## LaAuSn (P6₃mc), r2SCAN structure
LAK + Boltzmann transport with a constant mean free path results
remark: not checked against measurements; its Fermi surface is small, so slight doping could change this greatly
[ρ(B) − ρ(0)]/ρ(0) (orbital, B ⊥ J, mean of three axes, Bλ = 100 T nm): 2.0 %
[ρ(B) − ρ(0)]/ρ(0) (orbital, B ⊥ J, mean of three axes, Bλ = 1000 T nm): 97 %
three-axis-averaged longitudinal orbital magnetoresistance at Bλ = 100 T·nm: 0.37 %
three-axis-averaged longitudinal orbital magnetoresistance at Bλ = 1000 T·nm: 8.1 %